Calculated properties

- diamond cubic Si (Fd-3m), interstitial C next to interstitial N, charge 0, spin 1/2, about Cs symmetry, nucleus: Si with 4 Si at 2.32 to 2.36 Å, 3.36 Å from the atom with the most spin, mean of 2 alike: r2SCAN on HSE06 geometries (remark: the isotropic part lacks core polarization) isotropic part of the ²⁹Si hyperfine tensor -55.9 MHz, anisotropic ²⁹Si hyperfine constant b (A∥ = a + 2b) -5.08 MHz
- low quartz (SiO2), Fe(Si) center, charge -2, spin 2, about C2 symmetry, nucleus: Si with 4 O at 1.56 to 1.65 Å, 3.11 Å from the atom with the most spin, mean of 2 alike: DD-PBE0 on HSE06 geometries (remark: the isotropic part lacks core polarization) isotropic part of the ²⁹Si hyperfine tensor -3.46 MHz, anisotropic ²⁹Si hyperfine constant b (A∥ = a + 2b) -0.52 MHz
- 4H-SiC, B(Si)–O(C) complex, 4H polytype, charge 0, spin 1/2, on the hexagonal site of C and the quasi-cubic site of Si, about Cs symmetry, nucleus: Si with 4 C at 1.88 to 1.92 Å, 2.63 Å from the atom with the most spin: DFT-HSE06 (remark: the isotropic part lacks core polarization) isotropic part of the ²⁹Si hyperfine tensor -10.2 MHz, anisotropic ²⁹Si hyperfine constant b (A∥ = a + 2b) -2.47 MHz
- β-Si3N4, As(N) center, charge +1, spin 1/2, on the N site with 3 Si at a mean 1.73 Å, about C3h symmetry, nucleus: Si with 4 N at 1.72 to 1.74 Å, 4.39 Å from the atom with the most spin, mean of 6 alike: DD-PBE0 on HSE06 geometries (remark: this charge is never the stable one; the isotropic part lacks core polarization) isotropic part of the ²⁹Si hyperfine tensor -1.14 MHz, anisotropic ²⁹Si hyperfine constant b (A∥ = a + 2b) -0.28 MHz